Pt4PdNi3Ge8 (Cm)
functional: r2SCAN+rVV10
density of states within about 0.4 eV of the Fermi level: 0.282 states/eV per atom

Sc2Zr3Zn2 (R3m), Mg-on-Zn substitution (MgZn) (next to 4 Sc, 3 Zn and 4 Zr), 1 of 8 replaced
functional: r²SCAN
remark: doubtful: the average over energy may be far from the value at the Fermi level itself, and can even change the other way
density of states within about 0.4 eV of the Fermi level: 0.683 states/eV per atom

AgCu4Al3 (Pmma)
functional: r2SCAN+SOC
density of states within about 0.4 eV of the Fermi level: 0.224 states/eV per atom

Sc4PtIn3 (P4/mmm)
functional: HSEsol
density of states within about 0.4 eV of the Fermi level: 0.561 states/eV per atom